Simulation summary

formula; space group; system; theory; result
monoclinic NiO4V; C2/m; -; SevenNet-0 (machine-learned potential); volume 11.8 A^3/atom
monoclinic Pd2Pt5Zn; C2/m; -; r2SCAN; density of states within about 0.4 eV of the Fermi energy 0.943 states/eV per atom
orthorhombic Mo11Ti(010); Cmmm; 13.2 Å thick layer; r2SCAN; E_vac − E_F 4.56 eV
monoclinic AgAu4Cu3Sn4(010); C2/m; 13.1 Å thick layer; r2SCAN; "mean nearest-neighbour (NN) spacing 2.726 Å; film thickness (nucleus to nucleus) 10.86 Å; shortest interatomic contact 2.638 Å"